Computed values

compound, case, method, remark, ΔE_rxn [eV]
regular As-As bond near the Al2O3/As-terminated GaAs(001) interface, "1.5 Å into the GaAs from interface 2, the lower As-terminated (001) face of GaAs against Al2O3, total charge 0, reaction: among the atoms of As-As + H2, a step that breaks As-As, As-H, As-H, O-Al and Al-H and forms As-H, As-H and As-H", HSE06 hybrid DFT, one path at one site in one model; an end point may not be fully relaxed; not checked against measurements, -0.30
ordinary Si-Si bond close to the interface of SiO2 with Si0.5Ge0.5(001) coherently strained to Si, "1.6 Å into the Si0.5Ge0.5 from interface 1, total charge 0, reaction: Si-Si + HCl → Si-Cl + H-Si", RPBE, one path at one site in one model; not checked against measurements, 0.65